Computed values

According to harmonic transition-state theory on r2SCAN+rVV10//rev-vdW-DF2, Mo(PF)F2* → MoF2* + PF* on Mo(110) (remark: the same calculation in rev-vdW-DF2 missed its lab check on barriers) has a log10 k_fwd (s⁻¹) at 200 °C of 8.2, a log10 k_fwd (s⁻¹) at 300 °C of 9.0, a log10 k_fwd (s⁻¹) at 400 °C of 9.5 and a log10 of the reverse reaction rate per site in s⁻¹ at unit coverages and 300 °C of 5.9.

At the harmonic transition-state theory on optB88-vdW//rev-vdW-DF2 level, N2H4* dissociation to 2 NH2* on the Rh(111) surface covered with 3.0 CH2CHCH2 per nm² (slab area 1.01 × 10⁻¹⁴ cm² per cell) (remark: the same calculation in rev-vdW-DF2 missed its lab check on clean surfaces' barriers) shows a log10 k_fwd (s⁻¹) at 200 °C of 9.6, a log10 k_fwd (s⁻¹) at 300 °C of 10.1, a log10 k_fwd (s⁻¹) at 400 °C of 10.4 and a log10 of the reverse reaction rate per site in s⁻¹ at unit coverages and 300 °C of -2.1.

According to harmonic transition-state theory on optB88-vdW//rev-vdW-DF2, RuO(CH2CHCHCH2)* → RuO* + CH2CHCHCH2* on Ru(0001) (remark: the same calculation in rev-vdW-DF2 missed its lab check on barriers) has a log10 k_fwd (s⁻¹) at 200 °C of 5.9, a log10 k_fwd (s⁻¹) at 300 °C of 7.2, a log10 k_fwd (s⁻¹) at 400 °C of 8.1 and a log10 of the reverse reaction rate per site in s⁻¹ at unit coverages and 300 °C of 7.8.

According to harmonic transition-state theory on rev-vdW-DF2, SiCl2SiCl3* → SiCl3* + SiCl2* on the Si-terminated TiSi(210) surface (b < c < a) (remark: this method missed its lab check on barriers; an earlier saddle may be higher) has a log10 k_fwd (s⁻¹) at 200 °C of 6.8, a log10 k_fwd (s⁻¹) at 300 °C of 7.8, a log10 k_fwd (s⁻¹) at 400 °C of 8.5 and a log10 of the reverse reaction rate per site in s⁻¹ at unit coverages and 300 °C of 2.4.

At the harmonic transition-state theory on rev-vdW-DF2 level, the surface reaction CH3CHC_ads → CH2CHC_ads + H_ads on TiN(100), N/Ti termination (remark: this method missed its lab check on barriers) shows a log10 k_fwd (s⁻¹) at 200 °C of 0.9, a log10 k_fwd (s⁻¹) at 300 °C of 2.8, a log10 k_fwd (s⁻¹) at 400 °C of 4.2 and a log10 of the reverse reaction rate per site in s⁻¹ at unit coverages and 300 °C of 10.0.

At the harmonic transition-state theory on rev-vdW-DF2 level, the reaction Ir(MeCp)* → Ir(cyclo[C(CH2)CHCHCHCH])* + H* on Ir(211) (remark: this method missed its lab check on barriers) shows a log10 k_fwd (s⁻¹) at 200 °C of 7.3, a log10 k_fwd (s⁻¹) at 300 °C of 8.2, a log10 k_fwd (s⁻¹) at 400 °C of 8.8 and a log10 of the reverse reaction rate per site in s⁻¹ at unit coverages and 300 °C of -0.1.

According to harmonic transition-state theory on r2SCAN+rVV10//rev-vdW-DF2, the reaction cyclo[C(CHCH2)CCCHCH]* → cyclo[C(CHCH)CCCHCH]* + H* on Si-terminated NiSi2(111) (remark: the same calculation in rev-vdW-DF2 missed its lab check on barriers) has a log10 k_fwd (s⁻¹) at 200 °C of 1.1, a log10 k_fwd (s⁻¹) at 300 °C of 3.3, a log10 k_fwd (s⁻¹) at 400 °C of 4.9 and a log10 of the reverse reaction rate per site in s⁻¹ at unit coverages and 300 °C of 3.5.

At the harmonic transition-state theory on optB88-vdW//rev-vdW-DF2 level, the reaction Al(CH3CH(CH2)CH3)3F* + TiF3* → Al(CH3CH(CH2)CH3)2F* + Ti(CH3CH(CH2)CH3)F3* on Al-terminated γ-TiAl(110) (remark: the same calculation in rev-vdW-DF2 missed its lab check on barriers) shows a log10 of the forward rate constant in s⁻¹ at 200 °C, per site at unit coverages of 8.4, a log10 of the forward rate constant in s⁻¹ at 300 °C, per site at unit coverages of 9.1, a log10 of the forward rate constant in s⁻¹ at 400 °C, per site at unit coverages of 9.6 and a log10 of the reverse reaction rate per site in s⁻¹ at unit coverages and 300 °C of 4.6.

At the harmonic transition-state theory on rev-vdW-DF2 level, the elementary step CH3O* → CH3* + O* over the silicon-terminated (021) facet of C49-phase TiSi2 (axis convention a < c < b) (remark: this method missed its lab check on barriers) shows a log10 k_fwd (s⁻¹) at 200 °C of -2.1, a log10 k_fwd (s⁻¹) at 300 °C of 0.6, a log10 k_fwd (s⁻¹) at 400 °C of 2.5 and a log10 of the reverse reaction rate per site in s⁻¹ at unit coverages and 300 °C of -9.8.

According to harmonic transition-state theory on rev-vdW-DF2, the surface reaction CH2CH_ads → C2H2_ads + H_ads on CoAl(110), Al/Co termination (remark: this method missed its lab check on barriers) has a log10 k_fwd (s⁻¹) at 200 °C of 8.9, a log10 k_fwd (s⁻¹) at 300 °C of 9.7, a log10 k_fwd (s⁻¹) at 400 °C of 10.2 and a log10 of the reverse reaction rate per site in s⁻¹ at unit coverages and 300 °C of 1.8.

At the harmonic transition-state theory on r2SCAN+rVV10//rev-vdW-DF2 level, the surface reaction CH2C_ads → CHC_ads + H_ads on Al3Sc(111), Al/Sc termination (remark: the same calculation in rev-vdW-DF2 missed its lab check on barriers) shows a log10 k_fwd (s⁻¹) at 200 °C of 3.8, a log10 k_fwd (s⁻¹) at 300 °C of 5.4, a log10 k_fwd (s⁻¹) at 400 °C of 6.6 and a log10 of the reverse reaction rate per site in s⁻¹ at unit coverages and 300 °C of 5.0.

At the harmonic transition-state theory on RPBE//rev-vdW-DF2 level, the O-transfer step from adsorbed CH3C(CH3)O to the W(110) surface, CH3C(CH3)O* → CH3CCH3* + O* shows a log10 k_fwd (s⁻¹) at 200 °C of 11.6, a log10 k_fwd (s⁻¹) at 300 °C of 11.9, a log10 k_fwd (s⁻¹) at 400 °C of 12.1, a log10 of the reverse reaction rate per site in s⁻¹ at unit coverages and 300 °C of 1.8 and a common logarithm of the reaction probability per molecule striking the surface from the gas at 300 °C of -0.4.

At the harmonic transition-state theory on RPBE//rev-vdW-DF2 level, the reaction SiCl* + H* → HCl* + Si* on Si-terminated IrSi(011) (axes b < a < c) shows a log10 of the forward rate constant in s⁻¹ at 200 °C, per site at unit coverages of -2.3, a log10 of the forward rate constant in s⁻¹ at 300 °C, per site at unit coverages of 0.4, a log10 of the forward rate constant in s⁻¹ at 400 °C, per site at unit coverages of 2.4 and a log10 of the reverse reaction rate per site in s⁻¹ at unit coverages and 300 °C of 9.7.

At the harmonic transition-state theory on r2SCAN+rVV10//rev-vdW-DF2 level, the reaction CH3CHO* → CH3CO* + H* on Ru/Si-terminated CsCl-type RuSi(110) (remark: the same calculation in rev-vdW-DF2 missed its lab check on barriers) shows a log10 k_fwd (s⁻¹) at 200 °C of 11.3, a log10 k_fwd (s⁻¹) at 300 °C of 11.7, a log10 k_fwd (s⁻¹) at 400 °C of 12.0, a log10 of the reverse reaction rate per site in s⁻¹ at unit coverages and 300 °C of 7.9 and a common logarithm of the reaction probability per molecule striking the surface from the gas at 300 °C of -0.2.